Calculated properties

KCaZrBiO6 (F-43m), lattice fixed to that of KCaZrNbO6 by DFT-PBEsol -> mean nearest-neighbour (NN) spacing 2.186 Å, average of the 6 shortest interatomic distances from the Bi site 2.029 Å
Ti12Cd2TlSn (P-6m2), lattice fixed to that of Ti12In2TlSn by DFT-PBEsol -> mean nearest-neighbour (NN) spacing 2.881 Å, average of the 12 shortest interatomic distances from the Cd site 2.922 Å
Zr2Ir (I4/mcm), +1% biaxial strain in the (001) plane, other dimensions held by DFT-r2SCAN -> mean nearest-neighbour (NN) spacing 2.824 Å, shortest Zr–neighbor distance in the first coordination shell 2.824 Å, distance from Zr to its farthest first-shell neighbor 3.694 Å
monostrontium ruthenate (SrRuO3) (I4/mcm), under uniaxial strain of +1.5% in the [100] direction, other dimensions fixed by DFT-PBEsol -> mean nearest-neighbour (NN) spacing 2.093 Å, shortest O–neighbor distance in the first coordination shell 1.978 Å, distance from O to its farthest first-shell neighbor 1.986 Å
WMoN (I41md), under uniaxial strain of +2% in the [110] direction, other dimensions fixed by DFT-PBEsol -> mean nearest-neighbour (NN) spacing 2.090 Å, shortest N–neighbor distance in the first coordination shell 2.089 Å, distance from N to its farthest first-shell neighbor 2.143 Å
osmium(IV) sulfide (OsS2) (Pnnm), lattice fixed to that of MnS2 by DFT-PBEsol -> mean nearest-neighbour (NN) spacing 2.190 Å, average of the 6 shortest interatomic distances from the Os site 2.255 Å
TaNbB2 (R-3m), lattice fixed to that of TaWB2 by DFT-PBE -> mean nearest-neighbour (NN) spacing 2.264 Å, average of the 6 shortest interatomic distances from the Nb site 2.264 Å
Nb8AsP7 (C2), shear strain of +3% between the [100] and [010] directions by DFT-PBE -> mean nearest-neighbour (NN) spacing 2.529 Å, shortest P–neighbor distance in the first coordination shell 2.508 Å, distance from P to its farthest first-shell neighbor 2.579 Å
IrNi5Cu2Al8 (Cmmm), +2.4% uniaxial strain along [100], other dimensions held by DFT-PBEsol -> mean nearest-neighbour (NN) spacing 2.518 Å, shortest Ni–neighbor distance in the first coordination shell 2.483 Å, distance from Ni to its farthest first-shell neighbor 2.542 Å
Sn6SSe2Te3 (C2), on the lattice of Pb6SSe2Te3 by DFT-PBE -> mean nearest-neighbour (NN) spacing 2.918 Å, average of the 6 shortest interatomic distances from the Sn site 3.200 Å
ditungsten pentoxide (W2O5) (Pmmn), lattice fixed to that of Cr2O5 by rev-vdW-DF2 -> mean nearest-neighbour (NN) spacing 1.819 Å, average of the 5 shortest interatomic distances from the W site 1.910 Å
WMoS2Se2, nanosheet, in-plane ε_xx = ε_yy = +2.25% by DFT-PBE -> mean nearest-neighbour (NN) spacing 2.474 Å, thickness excluding van der Waals radii 3.325 Å, shortest S–neighbor distance in the first coordination shell 2.434 Å, distance from S to its farthest first-shell neighbor 2.438 Å
InOCl, sheet, +1.2% biaxial strain in its plane by DFT-PBE -> mean nearest-neighbour (NN) spacing 2.316 Å, thickness excluding van der Waals radii 5.618 Å, shortest O–neighbor distance in the first coordination shell 2.192 Å, distance from O to its farthest first-shell neighbor 2.261 Å
Ti4CoNiCu2 (P4mm), under biaxial strain of +3.6% in the (110) plane, other dimensions fixed by DFT-PBE -> mean nearest-neighbour (NN) spacing 2.579 Å, shortest Ni–neighbor distance in the first coordination shell 2.545 Å, distance from Ni to its farthest first-shell neighbor 3.138 Å
InGa2As3 (Cm), shear strain of +3% between the [100] and [010] directions by DFT-PBE -> mean nearest-neighbour (NN) spacing 2.522 Å, shortest Ga–neighbor distance in the first coordination shell 2.467 Å, distance from Ga to its farthest first-shell neighbor 2.563 Å
GaAlP2 (Cm), lattice fixed to that of InAlP2 by DFT-PBEsol -> mean nearest-neighbour (NN) spacing 2.452 Å, average of the 4 shortest interatomic distances from the Ga site 2.453 Å
SnGe5Te3Se3, sheet by DFT-PBEsol -> mean nearest-neighbour (NN) spacing 2.621 Å, thickness excluding van der Waals radii 2.893 Å, lattice constant a 5.938 Å, b lattice parameter 9.252 Å, average distance from the Te site to the atoms in its nearest-neighbour shell 2.815 Å
LiAuPbN2 (P-4m2), lattice fixed to that of LiAgPbN2 by DFT-PBEsol -> mean nearest-neighbour (NN) spacing 2.270 Å, average of the 6 shortest interatomic distances from the Au site 2.390 Å
Li7VAs4 (C2/c), shear strain of +1.2% between the [100] and [010] directions by DFT-PBEsol -> mean nearest-neighbour (NN) spacing 2.483 Å, shortest Li–neighbor distance in the first coordination shell 2.527 Å, distance from Li to its farthest first-shell neighbor 3.088 Å
SnSi4C5 (R3m), under biaxial strain of +3% in the (0001) plane, other dimensions fixed by DFT-PBEsol -> mean nearest-neighbour (NN) spacing 1.921 Å, shortest Si–neighbor distance in the first coordination shell 1.867 Å, distance from Si to its farthest first-shell neighbor 1.984 Å
LaNaO2 (R-3m), lattice fixed to that of LaCuO2 by DFT-PBE -> mean nearest-neighbour (NN) spacing 2.074 Å, average of the 2 shortest interatomic distances from the Na site 1.967 Å
nickel monosilicide (NiSi) (Pnma), lattice fixed to that of NiGe by DFT-PBE -> mean nearest-neighbour (NN) spacing 2.351 Å, average of the 6 shortest interatomic distances from the Si site 2.440 Å
LiZn2 (P63/mmc), on the lattice of MgZn2 by DFT-PBE -> mean nearest-neighbour (NN) spacing 2.721 Å, average of the 16 shortest interatomic distances from the Li site 3.091 Å
Pd2SnGe (Pmn21), under uniaxial strain of -3% in the [100] direction, other dimensions fixed by DFT-r2SCAN -> mean nearest-neighbour (NN) spacing 2.564 Å, shortest Sn–neighbor distance in the first coordination shell 2.668 Å, distance from Sn to its farthest first-shell neighbor 3.078 Å